Simulation summary

bulk solid phase of SnF₄ [I4/mmm], etch reaction SnF4(s) + en(g) → SnF4(en)(g) (en = ethylenediamine) by RPBE//r2SCAN+rVV10 (remark: only r2SCAN+rVV10 has a lab check's verdict) → energy of the overall reaction per atom removed -1.28 eV